DFT results

cubic Mg2Ge by DFT (r2SCAN) -> constant-volume temperature coefficient of the bandgap at 300 K -0.17 meV/K, fixed-lattice el-ph contribution to ΔE_g(ZPR) -38 meV, explicit electron-phonon contribution to the E_g shift at 300 K (zero-point plus thermal) -71 meV
α-Mg2C3 by DFT (r2SCAN) -> constant-volume temperature coefficient of the bandgap at 300 K -0.39 meV/K, fixed-lattice el-ph contribution to ΔE_g(ZPR) -288 meV, explicit electron-phonon contribution to the E_g shift at 300 K (zero-point plus thermal) -346 meV